| Compound | Space group | Theory | Colour CIELAB (L*) | Colour CIELAB (a*) | Colour CIELAB (b*) | Colour CIELAB (C*) |
|---|---|---|---|---|---|---|
| La3PS2 | #164 | r2SCAN+rVV10 | 45 | -10 | -16 | 19 |
| Ca3Au4Al7 | #12 | r2SCAN meta-GGA | 84 | -1 | 3 | 3 |
| La2Au3Zn4Ga | P-4m2 | r2SCAN meta-GGA | 81 | -1 | 10 | 10 |
| CuAuAl | C2/m | r2SCAN meta-GGA | 86 | 2 | 12 | 12 |
| Pt6GaSi | #121 | r2SCAN meta-GGA | 80 | -1 | 1 | 1 |
| Ca2Mn2N3 | C2/m | r2SCAN meta-GGA | 67 | 1 | 2 | 3 |
| CsAuGa2 | Cmcm | r2SCAN meta-GGA | 71 | 5 | 3 | 6 |
| BaAu10In2 | Fmmm | r2SCAN meta-GGA | 88 | -3 | 10 | 10 |
| NbAs | #109 | r2SCAN meta-GGA | 75 | 2 | 2 | 3 |
| Ta2WZn | #123 | r2SCAN meta-GGA | 79 | 3 | 4 | 5 |
| Fe4Ga | #87 | r2SCAN meta-GGA | 78 | 0.00 | 1 | 1 |
| Mg2Au3Ga2 | C2/m | r2SCAN meta-GGA | 82 | 2 | -4 | 4 |
| TiTa2Al | #123 | r2SCAN meta-GGA | 79 | 5 | 2 | 5 |
| YPd5As2 | #71 | r2SCAN meta-GGA | 75 | 3 | 6 | 7 |
| NbRuRhGa | F-43m | r2SCAN meta-GGA | 77 | 2 | -5 | 5 |
| Mo5Cr | Cmmm | r2SCAN meta-GGA | 82 | -1 | 2 | 2 |
| La6IrPt2Br3 | #12 | r2SCAN+rVV10 | 58 | 8 | 1 | 8 |
| Pd6AuSb | P4/mmm | r2SCAN meta-GGA | 81 | 3 | 1 | 3 |
| Sc6P2TeSe3 | #12 | r2SCAN meta-GGA | 53 | 2 | -9 | 9 |
| Rh5Sn | #12 | r2SCAN meta-GGA | 87 | 1 | 3 | 3 |
| GaSb2O6 | #136 | r2SCAN meta-GGA | 28 | -1 | -16 | 16 |
| Sr3Sc2HfAs6 | #12 | r2SCAN+rVV10 | 65 | -2 | 5 | 5 |
| Ti2Ta2In | #139 | r2SCAN meta-GGA | 78 | 4 | 8 | 9 |
| LaNiSi3 | #65 | r2SCAN meta-GGA | 77 | 0.00 | 6 | 6 |
| SmB2C2 | #127 | r2SCAN meta-GGA | 56 | 10 | 4 | 11 |
| YPd5Al7 | Imm2 | r2SCAN meta-GGA | 79 | 3 | 9 | 10 |
| CaRh2Al10 | #63 | r2SCAN meta-GGA | 84 | -1 | 0.00 | 1 |
| Mg7Ag5In | #44 | r2SCAN meta-GGA | 94 | -1 | 2 | 2 |
| CoPd3Pt4 | #139 | r2SCAN meta-GGA | 88 | 0.00 | 3 | 3 |
| YTiZn2 | #123 | r2SCAN meta-GGA | 76 | 0.00 | 6 | 6 |
| Mn2CrAl | P4/mmm | r2SCAN meta-GGA | 74 | 0.00 | -1 | 1 |
| BaMg2Ag | #160 | r2SCAN meta-GGA | 77 | 19 | 7 | 20 |